compound  symmetry  case  theory  remark  result
IGZO  P2/m, #10  nearest-neighbor V_Ga–Si_Ga pair, ordered cation arrangement, net magnetization 1 μB (q = -1), 0 μB (q = -2), local-minimum rather than ground-state structure for q = -1  DD-r2SCAN  one charge is never the lowest (negative U); such values missed their lab check  lattice relaxation energy in charge state -1, starting from the relaxed structure of charge state -2 1.02 eV; Huang–Rhys factor in charge state -1, starting from the geometry of charge state -2 37; ħω_eff, charge state q = -1, along the -1/-2 configuration coordinate 23 meV; lattice relaxation energy in charge state -2, starting from the relaxed structure of charge state -1 1.32 eV; Huang–Rhys factor in charge state -2, starting from the geometry of charge state -1 41; ħω_eff, charge state q = -2, along the -1/-2 configuration coordinate 28 meV
hexagonal La2O3  P-3m1  Sn on La's site, net spin 0 μB at charge -1 and 1 μB at charge -2, in a metastable form at charge -1  r²SCAN  one charge is never the lowest (negative U); one charge would lose its carrier to a band; from an extrapolated curve; such values missed their lab check  lattice relaxation energy in charge state -2, starting from the relaxed structure of charge state -1 1.27 eV; Huang–Rhys factor in charge state -2, starting from the geometry of charge state -1 80
3C-SiC  F-43m  Cu on Si's site, net spin 2 μB at charge -1 and 1 μB at charge -2  HISS  the spin is unsure; such values missed their lab check  lattice relaxation energy in charge state -1, starting from the relaxed structure of charge state -2 0.30 eV; Huang–Rhys factor in charge state -1, starting from the geometry of charge state -2 4.7; ħω_eff, charge state q = -1, along the -1/-2 configuration coordinate 55 meV; lattice relaxation energy in charge state -2, starting from the relaxed structure of charge state -1 0.30 eV; Huang–Rhys factor in charge state -2, starting from the geometry of charge state -1 4.6; ħω_eff, charge state q = -2, along the -1/-2 configuration coordinate 56 meV
Ge4Se3S  P-1, #2  Zn_i center, chemically ordered alloy  r2SCAN+rVV10 with HSE06 band edges  a lower state may be missing; unreliable, as a larger cell changes the relaxation energy greatly  Franck–Condon relaxation energy on hole trapping by the +1 charge state 0.25 eV
diamond cubic Si  Fd-3m  interstitial C, net spin 0 μB at charge 0 and 1 μB at charge -1  r²SCAN  such values missed their lab check  lattice relaxation energy in charge state 0, starting from the relaxed structure of charge state -1 0.15 eV; Huang–Rhys factor in charge state 0, starting from the geometry of charge state -1 6.7; ħω_eff, charge state q = 0, along the 0/-1 configuration coordinate 22 meV; lattice relaxation energy in charge state -1, starting from the relaxed structure of charge state 0 0.05 eV; Huang–Rhys factor in charge state -1, starting from the geometry of charge state 0 2.9; ħω_eff, charge state q = -1, along the 0/-1 configuration coordinate 19 meV
wurtzite aluminum nitride  -  nearest-neighbor V_Al–Ga_Al pair, spin state with total moment 1 μB for defect charge -2 and 0 μB for defect charge -3, metastable form of the defect at charge -2  HSE06  such values missed their lab check  lattice relaxation energy in charge state -2, starting from the relaxed structure of charge state -3 0.69 eV; Huang–Rhys factor in charge state -2, starting from the geometry of charge state -3 14; ħω_eff, charge state q = -2, along the -2/-3 configuration coordinate 41 meV; lattice relaxation energy in charge state -3, starting from the relaxed structure of charge state -2 0.80 eV; Huang–Rhys factor in charge state -3, starting from the geometry of charge state -2 15; ħω_eff, charge state q = -3, along the -2/-3 configuration coordinate 45 meV
α-Al2O3  R-3c  Nb on Al's site, net spin 2 μB at charge 0 and 3 μB at charge -1  HSE06  such values missed their lab check  lattice relaxation energy in charge state 0, starting from the relaxed structure of charge state -1 1.11 eV; Huang–Rhys factor in charge state 0, starting from the geometry of charge state -1 13; ħω_eff, charge state q = 0, along the 0/-1 configuration coordinate 77 meV; lattice relaxation energy in charge state -1, starting from the relaxed structure of charge state 0 1.09 eV; Huang–Rhys factor in charge state -1, starting from the geometry of charge state 0 13; ħω_eff, charge state q = -1, along the 0/-1 configuration coordinate 75 meV
low quartz (silica)  -  nearest-neighbor H_i–P_Si pair, total magnetization (μB): 0 for q = +2, 1 for q = +1  DD-r2SCAN  it has rearranged away from the named sites; one charge is never the lowest (negative U); the pair isn't bound at some charges; such values missed their lab check  lattice relaxation energy in charge state +2, starting from the relaxed structure of charge state +1 5.07 eV
beta-Ga2O3  C2/m  Bi on Ga's site, on the Ga site with 6 O neighbours at a mean 2.00 Å, net spin 1 μB at charge +1 and 0 μB at charge 0  DD-r2SCAN  such values missed their lab check  lattice relaxation energy in charge state +1, starting from the relaxed structure of charge state 0 1.01 eV; Huang–Rhys factor in charge state +1, starting from the geometry of charge state 0 20; ħω_eff, charge state q = +1, along the +1/0 configuration coordinate 43 meV; lattice relaxation energy in charge state 0, starting from the relaxed structure of charge state +1 1.09 eV; Huang–Rhys factor in charge state 0, starting from the geometry of charge state +1 22; ħω_eff, charge state q = 0, along the +1/0 configuration coordinate 42 meV
monoclinic zirconia  P2_1/c, #14  Se_O center, O sublattice position coordinated by 4 Zr atoms, mean separation 2.21 Å, total spin magnetization 0 μB (charge state +4), 1 μB (charge state +3), metastable state of the +3 defect  HSE06  it has rearranged away from the named sites; one charge is never the lowest (negative U); such values missed their lab check  lattice relaxation energy in charge state +4, starting from the relaxed structure of charge state +3 2.14 eV; Huang–Rhys factor in charge state +4, starting from the geometry of charge state +3 48; ħω_eff, charge state q = +4, along the +4/+3 configuration coordinate 42 meV; lattice relaxation energy in charge state +3, starting from the relaxed structure of charge state +4 1.82 eV; Huang–Rhys factor in charge state +3, starting from the geometry of charge state +4 59; ħω_eff, charge state q = +3, along the +4/+3 configuration coordinate 28 meV
3C-gallium phosphide  -  Cl_P center, total magnetization (μB): 1 for q = +1, 0 for q = 0  DD-r2SCAN  one charge is never the lowest (negative U); such values missed their lab check  lattice relaxation energy in charge state 0, starting from the relaxed structure of charge state +1 0.54 eV
C  Fd-3m  vanadium (V, which isn't a vacancy) on C's site, net spin 0 μB at charge +1 and 1 μB at charge 0  HISS  such values missed their lab check  lattice relaxation energy in charge state +1, starting from the relaxed structure of charge state 0 0.29 eV; Huang–Rhys factor in charge state +1, starting from the geometry of charge state 0 6.5; ħω_eff, charge state q = +1, along the +1/0 configuration coordinate 44 meV; lattice relaxation energy in charge state 0, starting from the relaxed structure of charge state +1 0.83 eV; Huang–Rhys factor in charge state 0, starting from the geometry of charge state +1 24; ħω_eff, charge state q = 0, along the +1/0 configuration coordinate 34 meV